First-principles data

amorphous SiO2 with 4.1 OH per nm², O atom (in a molecule with no bond to the surface; bonded to P; accepting 2 H bonds from O) of intact adsorbed BuPO3H2, coverage 0.69 per nm²; r2SCAN ΔSCF on r2SCAN+rVV10 geometries (remark: not checked against measurements; one small patch, and a learned potential made the glass; the surface is metastable, as it has a lower form); core-level O 1s binding-energy shift (relative to O bonded to P in gaseous BuPO3H2) 0.45 eV; initial-state part of the O 1s shift (relative to O bonded to P in gaseous BuPO3H2) 1.33 eV; final-state (screening) part of the O 1s shift (relative to O bonded to P in gaseous BuPO3H2) -0.88 eV
OH⁻-mediated Si–Ge bond breaking with N(CH$_3$)$_4$⁺ participation in the SiGe model compound SiH$_2$(GeH$_3$)-GeH$_3$ in water, 3 further explicit waters, etchant at 1 mol/L, its parts already together, associative path; ωB97M-V/SMD//B3LYP-D4 (remark: this method missed its lab check; the change with temperature is unreliable; a structure keeps a stray imaginary mode; the vibrations don't confirm a saddle; ωB97M-V's barriers for Ge and SiGe are far above those from measured etch rates); Gibbs energy barrier at 80 °C (largest rise from the reactants or any minimum reached first) 57.9 kJ/mol; log10 of the Eyring rate per bond in s⁻¹ (80 °C, 1 mol/L of preassociated etchant) 4.3
diamond cubic Si (Fd-3m), Zn on Si's site next to interstitial Fe, charge -1, spin 3/2, about C3v symmetry; r2SCAN on HSE06 geometries; net spin on all the Fe atoms 2.64 electrons; net spin on all the Si atoms 0.30 electrons; net spin on all the Zn atoms 0.06 electrons
loss of the CH$_2$C(CH)CH$_2$ ligand from adsorbed Ru(CH$_2$C(CH)CH$_2$)(CO)$_3$, giving Ru(CO)$_3$* + CH$_2$C(CH)CH$_2$*, on Ru(10$\bar{1}$1); harmonic transition-state theory on RPBE//rev-vdW-DF2 (remark: a ligand is bound by another atom than usual; only an estimate, as no saddle converged); log10 of the backward rate constant in s⁻¹ (300 °C, per site at unit coverages) 9.6
breakdown of CH$_2$C already adsorbed on molybdenum (110) into CH$_2$* and adsorbed C; harmonic transition-state theory on r2SCAN+rVV10//rev-vdW-DF2 (remark: the same calculation in rev-vdW-DF2 missed its lab check on barriers); log10 of the forward rate constant in s⁻¹ (200 °C) 1.2; log10 of the forward rate constant in s⁻¹ (300 °C) 3.3; log10 of the forward rate constant in s⁻¹ (400 °C) 4.8; log10 of the backward rate constant in s⁻¹ (300 °C, per site at unit coverages) -0.5
unsupported c-HfO$_2$(111) film (P$\bar{4}$3m, 4 cation layers), bare, held to its symmetry; LDA on r2SCAN+rVV10 geometries (remark: not checked against measurements; keeps its phase only while its symmetry is held); surface energy (mean of both faces) 1.42 J/m²; energy relative to the bulk monoclinic (P21/c) phase 619.5 meV per cation; magnitude of the difference between its faces' vacuum levels 0.05 eV
native oxide of tungsten, modeled as amorphous WO$_3$ with 4.1 OH per nm², trichloro(cyclopentadienyl)hafnium adsorbed, 1.46 nm² cell, gas at 10 Pa; transition-state theory on ωB97M-V//r2SCAN+rVV10 (remark: not checked against measurements; one patch of a glass that a learned potential made); log10 of the equilibrium fractional coverage by the intact molecule, ignoring reactions (250 °C) -2.5
amorphous InGaZnO4 of low density (4.75 g/cm³), Ga atom (bonded to 5 O; 3.29 Å from the defect) at interstitial H (charge +1; as a hydroxyl; nearest metals Zn at 2.6 Å, In at 2.6 Å, In at 2.7 Å, Ga at 3.3 Å and Ga at 3.6 Å); HSE06 on r2SCAN geometries (remark: such values missed their lab check; a learned potential made the glass; includes a lasting rearrangement of the glass); quadrupole coupling C_Q of ⁷¹Ga 16.8 MHz